First-principles data

alpha-Al2O3, C_Al-Mg_Al associate, charge +3, spin 3/2, about C1 symmetry, nucleus: O with 3 Al at 1.87 to 2.01 Å, 2.75 Å from the atom with the most spin | r2SCAN on HSE06 geometries (remark: the ground state is unsure) | quadrupolar coupling constant χ of oxygen-17: -9.39 MHz | spin density integrated over the atom's Voronoi cell: 0.649 electrons
m-HfO2, La_Hf defect, charge +2, spin 3/2, about C1 symmetry, nucleus: O with 3 Hf at 2.09 to 2.24 Å and 1 O at 2.31 Å, 8.01 Å from the atom with the most spin | r2SCAN on HSE06 geometries (remark: a lower, rearranged state exists) | quadrupolar coupling constant χ of oxygen-17: -6.20 MHz | spin density integrated over the atom's Voronoi cell: 0.395 electrons
ordered Hf0.5Zr0.5O2 (space group Pc), Si_Hf-Si_Hf associate, polar orthorhombic phase, Hf and Zr in alternate (001) planes, charge +1, spin 1/2, about C1 symmetry, nucleus: O with 1 Si at 1.75 Å and 2 Zr at 2.18 to 2.32 Å, 2.21 Å from the atom with the most spin | r2SCAN on HSE06 geometries (remark: a lower, rearranged state exists) | quadrupolar coupling constant χ of oxygen-17: -2.77 MHz | spin density integrated over the atom's Voronoi cell: 0.258 electrons
beta-Ga2O3 (space group C2/m), Ca_Ga-Vac_Ga associate, charge -1, spin 1/2, on the Ga site with 4 O at a mean 1.84 Å and the Ga site with 6 O at a mean 2.00 Å, about C1 symmetry, nucleus: O with 1 O at 1.30 Å, 1 Ga at 2.18 Å and 1 Ca at 2.37 Å, with the most spin | DD-PBE0 on HSE06 geometries (remark: the sign means little, as η is near 1) | quadrupolar coupling constant χ of oxygen-17: 15.1 MHz